Simulation summary

Compound & Space group & Case & Functional & Local magnetic moment on Ru [Bohr magnetons] \\
\hline
cubic Cu & Fm-3m & Ru–Ru solute pair (both atoms on Cu lattice sites), 108-site supercell, 4.39 Å apart, on lattice sites 4.37 Å apart, sharing 2 host neighbours & r2SCAN meta-GGA & 0.00 \\